Calculated properties

Q: What does CHGNet 0.3.0 (machine-learned potential) give for rhombohedral Li$_3$MoO$_3$F$_3$ in R3?
A: The elastic modulus C$_{44}$ is 14.92 GPa, the VRH Poisson's ratio is 0.312, the polycrystalline longitudinal elastic wave velocity v$_l$ is 4.701 km/s, the transverse acoustic velocity v$_T$ in polycrystalline form is 2.455 km/s and the Θ$_D$ (elastic) is 368.8 K.